First-principles data

We ran HSE on ordered Ba2Al0.5In0.5SnAs (Pm, No. 6) (remark: doubtful: it includes the strain energy of another functional's geometry) and found that its alloy formation enthalpy from the P21/m parent compounds Ba2AlSnAs and Ba2InSnAs is 3.870 meV per atom.